Computed values

crystal; space group; system; functional; remark; result
CaLa4Te5; I4/m; neutral nitrogen interstitial, 30-atom cell, from the pure elements; SOGGA; doubtful: it includes the strain energy of another functional's geometry; defect formation energy -1.64 eV
Mg5Pd4Ni; P4/mmm; -; DFT-PBEsol; doubtful; density of states within about 0.2 eV of the Fermi level 0.304 states/eV per atom
In2Ga5P2As5; P1; -; evGW0@PBEsol; -; "computed widest gap near the Fermi level 1.203 eV; computed gap between filled and empty levels 1.203 eV"
LaMn6Sn4Ge2; P6/mmm; -; DFT (LDA); -; net moment 0.99 μB per atom
Ta2MoAlN2; P4/nmm; iron on the aluminum site, 1 in 8; MACE-MPA-0 (machine-learned potential); doubtful; substitution energy -0.89 eV
Ni3CuAl4; Im-3m; neutral Al-on-Cu antisite, 32-atom cell; DFT-HSE06; -; density of states within about 0.4 eV of the Fermi level 0.226 states/eV per atom
W2TiMoS8; P3m1; neutral sulfur vacancy defect (site 6 of 8), 48-atom cell; rVV10; -; density of states within about 0.4 eV of the Fermi level 0.186 states/eV per atom
SrZnF4; I41/a; (001) surface, 8.7 Å film; DFT-r2SCAN; -; ionization potential 8.31 eV
Nb2In5; -; thin (100)-oriented layer, about 10 Å thick; DFT-PBEsol; -; work function 4.25 eV
IrCo4Ag3 (11-20); P3m1; 6.7 Å film; DFT-HSE06; -; net moment 1.09 μB per atom
Cu8Si (100); I4/mmm; 7.5 Å film; HSE12; -; computed band gap 0.00 eV
Ag5Al; Cmmm; (010) surface, 18.1 Å film; DFT-r2SCAN; -; work function 4.17 eV